Simulation summary

trigonal BaCa3Al8 [P3m1] was studied in PET-OMat-S (machine-learned potential), where its Voigt–Reuss–Hill shear modulus equals 36.68 GPa, its Young's modulus E in the Hill approximation equals 88.07 GPa, its elastic stiffness constant C11 equals 103.5 GPa, its elastic stiffness constant C12 equals 19.15 GPa, its elastic stiffness constant C13 equals 26.26 GPa and its elastic stiffness constant C33 equals 91.02 GPa.

rhombohedral Ba3La3YO9 [R3] was studied in HISS+SOC, where its computed band gap equals 5.04 eV.

rhombohedral RuAg4 [R-3m] was studied in GGA-PBEsol, where its B0 equals 149 GPa.

trigonal AuCuAg [P3m1] was studied in HSEsol, where its volume per atom equals 15.3 Å^3/atom.

Within r²SCAN, cubic V3Te [Pm-3n] is found to have a B0 of 191 GPa.

Within SevenNet-l3i5+D3(BJ) (machine-learned potential), triclinic Sc3CuO6 [P-1] is found to have a lowest optical-branch frequency at the BZ center (negative for an imaginary mode) of 143.9 cm-1.

Within HSE, hexagonal NbAs2 [P6422] is found to have an enthalpy of formation of -0.32 eV/atom.

monoclinic ScAlBi2O6 [Cm] was studied in r²SCAN, where its enthalpy of formation equals -2.36 eV/atom.

Within rVV10, SnGeSe2 [Cm] is found to have an enthalpy of formation of -0.24 eV/atom.

Within HSE, trigonal ScAgSe2 [P3m1] is found to have a computed min. direct gap of 2.478 eV.

Within optB88-vdW, VMnGa [I4mm] is found to have a volume per atom of 12.7 Å^3/atom.

tetragonal Ta3TiV2C6 [P4mm] was studied in GGA-PBEsol, where its elastic stiffness constant C33 equals 730.1 GPa, its elastic stiffness constant C44 equals 184.5 GPa, its ν_VRH equals 0.214, its vL (polycrystal) equals 7.716 km/s, its transverse sound velocity vt of the polycrystalline aggregate equals 4.655 km/s and its Debye temperature from elastic constants equals 708.0 K.

hexagonal Sc2TeS [P63/mmc] ((0001)-plane biaxial strain: -1.2%) was studied in MACE-MPA-0 (machine-learned potential), where its ΔE vs. the undeformed cell equals 2.672 meV atom⁻¹ and its average in-plane normal stress (+ tensile, − compressive) equals -1.721 GPa.

trigonal AlAgSeS [P3m1] was studied in GGA-PBEsol, where its volume per atom equals 19.3 Å^3/atom.

cubic LiZrPtIn [F-43m] was studied in AM05 (remark: without LO-TO splitting), where its top zone-centre optical mode equals 388 cm-1.

rhombohedral CaY2TiO6 [R3] was studied in MS-PBEl, where its volume per atom equals 13.5 Å^3/atom.

trigonal Sc3YAl2N6 [P-3m1] was studied in PET-OMAD-S (machine-learned potential), where its enthalpy of formation equals -1.71 eV/atom.

cubic LiZnAs [F-43m] (fixed LiZnP cell) was studied in HSE, where its computed min. direct gap equals 2.231 eV. Experiment gives unstrained LiZnAs (F-43m) a band gap of 1.51 eV.

Within r2SCAN+SOC, rhombohedral InGa3P3Sb [R3m] is found to have an electronic DOS in a window of about ±0.2 eV centered on the Fermi energy of 0.109 states/eV per atom.

Within r²SCAN, trigonal Hf3C2O [P-3m1] is found to have a ρ of 12.87 g cm⁻³, a mean nearest-neighbour (NN) spacing of 2.257 angstrom, a lattice constant a of 3.277 angstrom, a c of 7.982 angstrom and an average O-site bond length (6 nearest neighbors) of 2.399 angstrom.

Within GGA-PBEsol, L12 Ni3In ([001] axis strained uniaxially by -2.4%) (remark: without LO-TO splitting) is found to have a top zone-centre optical mode of 263 cm-1.

Within HSE, trigonal BaY2Se3 [P-3m1] (fixed BaLa2Se3 cell) is found to have an electronic DOS in a window of about ±0.2 eV centered on the Fermi energy of 0.386 states/eV per atom.

tetragonal EuLa2O4I [P4/mmm] was studied in GGA-PBEsol, where its B0 equals 58 GPa.

rhombohedral MnHfBr6 [R-3] was studied in HISS, where its magnetic moment per atom equals 0.00 μB per atom.